Calculated properties

In3GaAs2NSb in Cm; rVV10 (remark: doubtful: it includes the strain energy of another functional's geometry); energy of mixing from In3GaAs3Sb and In3GaN3Sb in the Cm structure 109.6 meV/atom